## SiO₂ (amorphous, 4.1 surface OH per nm²), S atom (in a molecule with no bond to the surface; bonded to H and C; accepting an H bond from O) of intact adsorbed EtSH, areal coverage of 0.69 per square nanometer
HSE06 ΔSCF on r2SCAN+rVV10 geometries results
remark: not checked against measurements; one small patch, and a learned potential made the glass; the surface is metastable, as it has a lower form
S 2p3/2 CLS (ref. S bonded to H and C in EtSH gas): -0.08 eV